Simulation summary

VPt₃S₃Se₅ (space group Cm, no. 8), sheet, thickness of 2 layers | HSE06+D3(BJ) | largest single-site spin moment (m_max): 1.234 μB
CuAgMnSiS₄ (space group I4̄, no. 82) | BEEF-vdW | largest single-site spin moment (m_max): 4.280 μB